[GGA-PBEsol] NaO₃ [P2₁], -0.5% uniaxial strain parallel to [001]: calculated energy gap = 0.0 eV
[OFR2] Be₅Co [F4̄3m]: electronic density of states near the Fermi level (within about 0.2 eV) = 0.464 states/eV per atom
[HSE] TaRu₇ [P6̄m2]: electronic density of states near the Fermi level (within about 0.2 eV) = 0.658 states/eV per atom
[HSE] MnCoNiIn [F-43m] (remark: without LO-TO splitting): highest-frequency Γ mode without LO–TO splitting = 222 cm⁻¹
[r²SCAN] Hf₄CN₂ [I4̄m2]: volume = 14 Å³ per atom
[GGA-PBEsol] TaNO [I4₁md], -4.5% (001) biaxial strain: strain energy = 54.55 meV/atom, half-trace of the in-plane stress tensor (compression negative) = -13.51 GPa
[GGA-PBEsol] YScAg₄ [C2/m], +1% (010) biaxial strain (remark: without LO-TO splitting): highest-frequency Γ mode without LO–TO splitting = 221 cm⁻¹
[r²SCAN] In4Ga2As3Sb3 [P3m1], +0.5% uniaxial strain along [1-100]: strain energy = 0.165 meV/atom, uniaxial tensile stress (negative in compression) = 0.351 GPa
[r²SCAN] Rh3As2 [P-4m2]: electronic density of states near the Fermi level (within about 0.4 eV) = 0.536 states/eV per atom, highest zone-center phonon frequency of the computed cell = 272.7 cm⁻¹
[GGA-PBEsol] Cs₂AuAlH₆ [Cm] (remark: without LO-TO splitting): highest-frequency Γ mode without LO–TO splitting = 2044 cm⁻¹
[LDA (VWN)] Sc3As2 [R-3m]: electronic density of states near the Fermi level (within about 0.2 eV) = 0.886 states/eV per atom
[GGA-PBEsol] Cs₂LiCdF₆ [I4/mmm]: Voigt–Reuss–Hill shear modulus = 10.61 GPa, Hill Young's modulus E_H = 29.20 GPa, isotropic Poisson ratio (VRH) = 0.376, polycrystalline P-wave velocity = 3.222 km s⁻¹, isotropic aggregate V_S = 1.438 km s⁻¹, Debye temperature from elastic constants = 191.1 K